Simulation summary

At the HSE06 level, interstitial C near the interface of SiO2 on the polar faces of 4H-SiC (0.5 Å into the 4H-SiC from interface 1, the Si face, (0001), of 4H-SiC against SiO2, bonded to 2 C + 1 Si at charge +2, bonded to 1 C + 3 Si at charge -2) (remark: one site in one model; one charge is only metastable; a lower state of another sort isn't counted; its depth differs with its charge; this method missed its lab check; includes rebonding) shows a fixed-geometry -2 → -1 level above the valence-band edge of 4H-SiC of 2.01 eV, an energy gained by relaxing the defect in charge state -1 from the geometry of charge state -2 of 1.22 eV and a configuration coordinate displacement ΔQ for the -1/-2 transition of 4.6 amu^½ Å.